Computed values

With transition-state theory on r2SCAN+rVV10, we obtain for the reaction O-[C4H12NSi]* + Ru(EtCp)(dmpd) → O-Ru(EtCp)* + [C4H12NSi]dmpd (Ru(EtCp)(dmpd) = (2,4-dimethylpentadienyl)(ethylcyclopentadienyl)ruthenium) at a full inhibitor layer of bis(dimethylamino)dimethylsilane (bound by SiMe2(NMe2)2 + H* → SiC4H12N* + C2H7N; 0.7 per nm²) on SiOCH, modeled as methylated amorphous SiO2 with 2.8 Si-CH3 and 1.4 OH per nm² (supercell area 1.45 nm², p_gas = 10 Pa) (remark: not checked against measurements; a higher saddle may lie on the way; one patch of a glass that a learned potential made; the slab may have a lower form; with estimated vibrations) a log10 of the net rate per site in s⁻¹ at 150 °C, ignoring competing reactions of -32.6, a log10 of the net rate per site in s⁻¹ at 250 °C, ignoring competing reactions of -26.6 and a log10 of the net rate per site in s⁻¹ at 350 °C, ignoring competing reactions of -22.6.

Calculations on the reaction O-H* + Hf(NMe2)4 → O-Hf(NMe2)3* + HNMe2 (Hf(NMe2)4 = tetrakis(dimethylamido)hafnium) at a full inhibitor layer of acetylacetone (enol) (bound by Hacac + OH* → C5H7O2* + H2O; 3.6 per nm²), less one molecule per cell, on amorphous Al2O3 surface with an OH density of 7.2 nm⁻² (supercell area 1.11 nm², p_gas = 10 Pa) with transition-state theory on HSE06-D3(BJ)//r2SCAN+rVV10 (remark: not checked against measurements; an unconfirmed saddle; one patch of a glass that a learned potential made; the separated products may be too high; the slab has a lower form; with estimated vibrations) yield a log10 of the net rate per site in s⁻¹ at 150 °C, ignoring competing reactions of -16.3, a log10 of the net rate per site in s⁻¹ at 250 °C, ignoring competing reactions of -14.7 and a log10 of the net rate per site in s⁻¹ at 350 °C, ignoring competing reactions of -13.5.

Calculations on the reaction O-[C3H9Si]* + HfCp2Cl2 → O-Hf(C5H5)2Cl* + [C3H9Si]Cl (HfCp2Cl2 = dichlorobis(cyclopentadienyl)hafnium) at a full inhibitor layer of (dimethylamino)trimethylsilane (bound by SiMe3(NMe2) + H* → SiC3H9* + C2H7N; 2.5 per nm²) on amorphous HfO2 surface with an OH density of 6.7 nm⁻² (supercell area 1.19 nm², p_gas = 10 Pa) with transition-state theory on ωB97M-V//r2SCAN+rVV10 (remark: not checked against measurements; a higher saddle may lie on the way; an unconfirmed saddle; one patch of a glass that a learned potential made; with estimated vibrations) yield a log10 of the net rate per site in s⁻¹ at 150 °C, ignoring competing reactions of -29.9, a log10 of the net rate per site in s⁻¹ at 250 °C, ignoring competing reactions of -24.3 and a log10 of the net rate per site in s⁻¹ at 350 °C, ignoring competing reactions of -20.4.

Calculations on the reaction [CH3O3S]* + Hf(NMe2)4 → NMe2* + [CH3O3S]Hf(NMe2)3* (Hf(NMe2)4 = tetrakis(dimethylamido)hafnium) at a full inhibitor layer of methanesulfonic acid (bound by MeSO3H → CH3SO3* + ½ H2; 6.1 per nm²) on W(110) (clean surface) (supercell area 1.48 nm², p_gas = 10 Pa) with transition-state theory on r2SCAN+rVV10 (remark: not checked against measurements; an inhibitor lifts off the surface, over an unknown barrier; from a constrained structure, not a true saddle; includes a rearrangement of the surface; the final products' energy is unknown; with estimated vibrations) yield a log10 of the net rate per site in s⁻¹ at 150 °C, ignoring competing reactions of -84.6, a log10 of the net rate per site in s⁻¹ at 250 °C, ignoring competing reactions of -69.7 and a log10 of the net rate per site in s⁻¹ at 350 °C, ignoring competing reactions of -59.6.

Calculations on the reaction MoO2(acac)2 → C10H13MoO6* + H* (by C-H scission; MoO2(acac)2 = bis(acetylacetonato)dioxomolybdenum) on Mo(110) (clean surface) (supercell area 1.54 nm², p_gas = 10 Pa) with transition-state theory on optB88-vdW//r2SCAN+rVV10 (remark: r2SCAN+rVV10 missed its lab check on sticking probabilities; other bonds change too; the adsorbed molecule has a nearly broken bond) yield a log10 of the net rate per site in s⁻¹ at 150 °C, ignoring competing reactions of 4.2, a log10 of the net rate per site in s⁻¹ at 250 °C, ignoring competing reactions of 4.1, a log10 of the net rate per site in s⁻¹ at 350 °C, ignoring competing reactions of 4.1 and a log10 of the net rate per site in s⁻¹ at 450 °C, ignoring competing reactions of 4.0.

With transition-state theory on rev-vdW-DF2//r2SCAN+rVV10, we obtain for the reaction Ru(tmm)(CO)3 → Ru(tmm)(CO)2* + CO (Ru(tmm)(CO)3 = tricarbonyl(trimethylenemethane)ruthenium) at a full inhibitor layer of benzenethiol (bound by PhSH + NH2* → C6H5S* + NH3; 3.4 per nm²), less one molecule per cell, on amorphous Si3N4 with 4.3 NH2 and 4.3 NH per 100 Å² of surface (supercell area 1.16 nm², p_gas = 10 Pa) (remark: not checked against measurements; an unconfirmed saddle; its edge-sharing tetrahedra may be unusually reactive; one patch of a glass that a learned potential made; the slab has a lower form; with estimated vibrations) a log10 of the net rate per site in s⁻¹ at 150 °C, ignoring competing reactions of -21.2, a log10 of the net rate per site in s⁻¹ at 250 °C, ignoring competing reactions of -17.2 and a log10 of the net rate per site in s⁻¹ at 350 °C, ignoring competing reactions of -14.4.

Calculations on the reaction HfCp(NMe2)3 → C11H22HfN3* + H* (by C-H scission, with the H going to the surface's N; HfCp(NMe2)3 = (cyclopentadienyl)tris(dimethylamido)hafnium) on clean (100)-oriented TiN surface (supercell area 1.16 nm², p_gas = 10 Pa) with transition-state theory on optB88-vdW//r2SCAN+rVV10 (remark: r2SCAN+rVV10 missed its lab check on sticking probabilities; crowded by its periodic images; the product can fall back, so it assumes a further step that takes 1 s; with estimated vibrations) yield a log10 of the net rate per site in s⁻¹ at 150 °C, ignoring competing reactions of -12.8, a log10 of the net rate per site in s⁻¹ at 250 °C, ignoring competing reactions of -11.9, a log10 of the net rate per site in s⁻¹ at 350 °C, ignoring competing reactions of -13.1 and a log10 of the net rate per site in s⁻¹ at 450 °C, ignoring competing reactions of -14.0.

With transition-state theory on rev-vdW-DF2//r2SCAN+rVV10, we obtain for the reaction [CHO2]* + Ru(EtCp)2 → EtCp* + [CHO2]Ru(EtCp)* (Ru(EtCp)2 = bis(ethylcyclopentadienyl)ruthenium) at a full inhibitor layer of HCOOH (bound by HCOOH → CHO2* + ½ H2; 7.6 per nm²) on Ru(0001) (clean surface) (supercell area 1.57 nm², p_gas = 10 Pa) (remark: not checked against measurements; from a constrained structure, not a true saddle; its electronic state is in doubt; the final products' energy is unknown; with estimated vibrations) a log10 of the net rate per site in s⁻¹ at 150 °C, ignoring competing reactions of -51.1, a log10 of the net rate per site in s⁻¹ at 250 °C, ignoring competing reactions of -41.7 and a log10 of the net rate per site in s⁻¹ at 350 °C, ignoring competing reactions of -35.2.

Calculations on the reaction [C5H7O2]* + HfCp2Cl2 → Cl* + [C5H7O2]Hf(C5H5)2Cl* (HfCp2Cl2 = dichlorobis(cyclopentadienyl)hafnium) at a full inhibitor layer of acetylacetone (enol) (bound by Hacac → C5H7O2* + ½ H2; 2.7 per nm²) on Cu(111) (clean surface) (supercell area 1.48 nm², p_gas = 10 Pa) with transition-state theory on r2SCAN+rVV10 (remark: not checked against measurements; a higher saddle may lie on the way; a product has no bond to the surface, and might desorb; an unconfirmed saddle; the product can fall back, so it assumes a further step that takes 1 s; with estimated vibrations) yield a log10 of the net rate per site in s⁻¹ at 150 °C, ignoring competing reactions of -1.8, a log10 of the net rate per site in s⁻¹ at 250 °C, ignoring competing reactions of -1.7 and a log10 of the net rate per site in s⁻¹ at 350 °C, ignoring competing reactions of -3.0.

Calculations on the reaction Ge-H* + SiH3Me → Ge-SiH2Me* + H2 (SiH3Me = methylsilane) on Ge(100)-2×1:H, with a single H on every dimer atom (supercell area 1.28 nm², p_gas = 10 Pa) with transition-state theory on HSE06-D3(BJ)//r2SCAN+rVV10 (remark: r2SCAN+rVV10 missed its lab check on sticking probabilities; other bonds change too) yield a log10 of the net rate per site in s⁻¹ at 150 °C, ignoring competing reactions of -15.6, a log10 of the net rate per site in s⁻¹ at 250 °C, ignoring competing reactions of -12.4, a log10 of the net rate per site in s⁻¹ at 350 °C, ignoring competing reactions of -10.2 and a log10 of the net rate per site in s⁻¹ at 450 °C, ignoring competing reactions of -8.6.